Calculated properties

* Pt(CH2)(CH3)(CO)2* → Pt(CH3)(CO)2* + CH2* over the Si-terminated (011) facet of PtSi (b < a < c): rev-vdW-DF2 (remark: this method puts whole depositions too far uphill) reaction energy for separately adsorbed reactants and products 0.31 eV
* elementary step CF2C(O)O* + * → CFC(O)O* + F* on Cu(111): RPBE//rev-vdW-DF2 (remark: not checked against measurements) reaction energy for separately adsorbed reactants and products 0.15 eV
* fragmentation of a C6 chain adsorbed on Mo(110) into 2 surface-bound CCC species, chain-C6: a chain of bare carbon atoms: optB88-vdW//rev-vdW-DF2 (remark: not checked against measurements) reaction energy for separately adsorbed reactants and products -0.18 eV
* the reaction NO* → N* + O* on Si-terminated Mo5Si3(110): r2SCAN+rVV10//rev-vdW-DF2 (remark: not checked against measurements) reaction energy for separately adsorbed reactants and products -2.87 eV
* the reaction C2* → 2 C* on Si-terminated NbSi2(10-12): RPBE//rev-vdW-DF2 (remark: not checked against measurements) reaction energy for separately adsorbed reactants and products 0.44 eV
* methylated amorphous SiO2 with 2.8 Si-CH3/nm² and 1.4 OH/nm² (model of SiOCH), reaction O-H* + Hf(MeCp)2Me2 → O-Hf(MeCp)2Me* + CH4 (Hf(MeCp)2Me2 = dimethylbis(methylcyclopentadienyl)hafnium), lateral cell area: 1.45 nm²: rev-vdW-DF2//r2SCAN+rVV10 (remark: not checked against measurements; one patch of a glass that a learned potential made; the slab may have a lower form) adsorbed-product state energy with respect to the isolated reactants -2.67 eV, reaction energy to the fully separated products, referenced to the separated reactants -2.52 eV, desorption energy E_des of the gas-phase product 0.15 eV
* amorphous Al2O3 with 7.2 OH per nm², reaction O-H* + SiMe2(nOct)(NMe2) → O-SiMe2(nOct)* + HNMe2 (SiMe2(nOct)(NMe2) = (dimethylamino)dimethyl(octyl)silane), 2.22 nm² cell: ωB97M-V//r2SCAN+rVV10 (remark: not checked against measurements; one patch of a glass that a learned potential made; the slab has a lower form) adsorbed-product state energy with respect to the isolated reactants -1.66 eV, reaction energy to the fully separated products, referenced to the separated reactants -1.15 eV, ΔE_rxn (separated reactants → separated products, surface annealed) -1.35 eV, desorption energy E_des of the gas-phase product 0.52 eV
* the reaction CH3C(CH2)C(CH3)CHO* → CH3C(CH)C(CH3)CHO* + H* on Ru(10-15): optB88-vdW//rev-vdW-DF2 (remark: not checked against measurements) reaction energy for separately adsorbed reactants and products 0.39 eV